GaNi$_{2}$Pd (No. 123) | r²SCAN+SOC | mean density of states in a window of roughly ±0.2 eV centred on E$_{F}$: 0.634 states/eV per atom | maximum local spin moment: 0.461 μ_B | maximum absolute site-resolved orbital moment m$_{orb}$: 0.031 μ_B
hafnium indium carbide (No. 166) | DFT-PBEsol | E$_{form}$: -0.75 eV per atom
Sn$_{6}$Zr (No. 225) | DFT-PBEsol | V/N: 26.1 Å^3/atom
cubic antiperovskite Li$_{3}$SH | PET-OMat-S (machine-learned potential) | E$_{form}$: -0.93 eV per atom
RbAgAsCl6 (C2) | DFT (r2SCAN) | ρ: 2.837 g/cc | mean nearest-neighbor separation: 2.496 angstrom | cell length a: 7.070 angstrom | b-axis lattice constant: 11.43 angstrom | conventional-cell β: 94.52 degrees
Mg$_{3}$BaO$_{4}$ (No. 65) | DFT (LDA) | frequency of the lowest Γ-point optical mode (negative values denote imaginary frequencies): -132.1 cm⁻¹ | mean high-frequency relative permittivity: 4.041 | directionally averaged long-wavelength refractive index: 2.010
SrV2PdO8 (P-3) | PET-MAD-S 1.6 (machine-learned potential) | V/N: 13.5 Å^3/atom
AlAgGeS$_{4}$ (No. 82) | DD-r²SCANH | calculated direct band gap: 4.178 eV